{"compound": "SiO2", "space_group": "I-42d", "method": "DFT-r2SCAN", "net magnetic moment μ [μ_B/atom]": 0.00}
{"compound": "Y2S3", "space_group": "P6_3/m", "method": "DFT-r2SCAN", "net magnetic moment μ [μ_B/atom]": 0.00}
{"compound": "perovskite ScPrO3", "method": "DFT-r2SCAN", "remark": "4f moments left out", "net magnetic moment μ [μ_B/atom]": 0.00}
{"compound": "OsTa4Si3", "space_group": "I4/mcm", "method": "DFT-r2SCAN", "net magnetic moment μ [μ_B/atom]": 0.00}
{"compound": "HfAl10Tl8Cs2Ge9O40", "space_group": "P1", "method": "DFT-HSE06", "net magnetic moment μ [μ_B/atom]": 0.00}
{"compound": "LiBeN", "space_group": "R3m", "method": "vdW-DF3-opt2", "net magnetic moment μ [μ_B/atom]": 0.00}
{"compound": "WBi4O8Te", "space_group": "Pnc2", "method": "DFT-r2SCAN", "net magnetic moment μ [μ_B/atom]": 0.00}
{"compound": "Au4BeCd2MgCs4Te8", "space_group": "C222", "method": "r2SCANh", "net magnetic moment μ [μ_B/atom]": 0.00}
{"compound": "Mo2TiC3", "space_group": "P-3m1", "method": "DFT-r2SCAN", "net magnetic moment μ [μ_B/atom]": 0.00}
{"compound": "LiTaW3N6", "space_group": "P6322", "method": "DFT-r2SCAN", "net magnetic moment μ [μ_B/atom]": 0.00}
{"compound": "Mg3BiN", "space_group": "P63/mmc", "method": "r2SCAN+rVV10", "net magnetic moment μ [μ_B/atom]": 0.00}
{"compound": "Be5CN2", "space_group": "P63mc", "method": "DFT-HSE06", "net magnetic moment μ [μ_B/atom]": 0.00}
{"compound": "Sn2Ca6Sr3GeS12", "space_group": "P3m1", "method": "r2SCAN+rVV10", "net magnetic moment μ [μ_B/atom]": 0.00}
{"compound": "In3CsSb2Te2", "space_group": "I-4m2", "method": "r2SCAN+rVV10", "net magnetic moment μ [μ_B/atom]": 0.00}
{"compound": "Zn3Be2Te5", "space_group": "C2", "method": "DFT-HSE06", "net magnetic moment μ [μ_B/atom]": 0.00}
{"compound": "CaTa3O6", "space_group": "Immm", "method": "DFT-r2SCAN", "net magnetic moment μ [μ_B/atom]": 0.00}
{"compound": "Al2Ga2InSb5", "space_group": "C2", "method": "r2SCAN+rVV10", "net magnetic moment μ [μ_B/atom]": 0.00}
{"compound": "TiTaIrPtSi2", "space_group": "Pmm2", "method": "DFT-HSE06", "net magnetic moment μ [μ_B/atom]": 0.00}
{"compound": "TiAl2O5", "space_group": "Cm", "method": "DFT-HSE06", "net magnetic moment μ [μ_B/atom]": 0.00}
{"compound": "Co4Cr2O9", "space_group": "P321", "method": "DFT-r2SCAN", "net magnetic moment μ [μ_B/atom]": 0.00}
{"compound": "InNi2As", "space_group": "Pmmn", "method": "DFT-r2SCAN", "net magnetic moment μ [μ_B/atom]": 0.00}
{"compound": "WCoN2", "space_group": "P6_3/mmc", "method": "DFT-r2SCAN", "net magnetic moment μ [μ_B/atom]": 0.00}
{"compound": "SnLuLi", "space_group": "F-43m", "method": "DFT-r2SCAN", "net magnetic moment μ [μ_B/atom]": 0.00}
{"compound": "Ni4Mg4GeSb3", "space_group": "P-43m", "method": "r2SCAN+rVV10", "net magnetic moment μ [μ_B/atom]": 0.00}
{"compound": "ZnNiHoSi2", "space_group": "P4/nmm", "method": "DFT-r2SCAN", "remark": "4f moments left out", "net magnetic moment μ [μ_B/atom]": 0.00}
{"compound": "LaSiO", "space_group": "R-3m", "method": "DFT-r2SCAN", "net magnetic moment μ [μ_B/atom]": 0.00}
{"compound": "Zr7Ca2O16", "space_group": "Cm", "method": "DFT-r2SCAN", "net magnetic moment μ [μ_B/atom]": 0.00}
{"compound": "Pb4AsP3", "space_group": "P-3", "method": "r2SCAN+rVV10", "net magnetic moment μ [μ_B/atom]": 0.00}
{"compound": "triclinic Mg2B2O5", "method": "DFT-r2SCAN", "net magnetic moment μ [μ_B/atom]": 0.00}
{"compound": "IrPTe", "space_group": "Pbca", "method": "DFT-HSE06", "net magnetic moment μ [μ_B/atom]": 0.00}
{"compound": "L21 Zn2AuCu", "method": "DFT-r2SCAN", "net magnetic moment μ [μ_B/atom]": 0.00}
{"compound": "Al14Zn3Ta2Ge", "space_group": "P4/nmm", "method": "DFT-r2SCAN", "net magnetic moment μ [μ_B/atom]": 0.00}